DFT results

compound & functional & remark & result \\
\hline
a-Ge50Se21Si14Te15 & r2SCAN+rVV10 & a learned potential made the glass; this method failed its lab check; its conductivities tend to be low & Allen–Feldman thermal conductivity κAF at 300 K 0.206 W/(m K); heat diffusivity at 300 K 0.141 mm²/s \\
a-Al0.53Si0.35Sr0.12OxNy (N/(N+O) = 0.15) & HSE06 & a learned potential made the glass & calculated bandgap with tail states 4.420 eV \\